We ran HSE06 with spin–orbit coupling on Ba4BiPO (I4mm, #107) and found that its S (undoped, 600 K) is -41 uV/K and its S (undoped, 900 K) is -46 uV/K.
When CuHg2AlSe4 (I-4, #82) is calculated with HSE06 with spin–orbit coupling, the a-axis Seebeck coefficient α_a (undoped, T = 600 K) is -527 uV/K, the a-axis Seebeck coefficient α_a (undoped, T = 900 K) is -341 uV/K, the undoped c-axis Seebeck coefficient at 600 K is -507 uV/K and the undoped c-axis Seebeck coefficient at 900 K is -327 uV/K.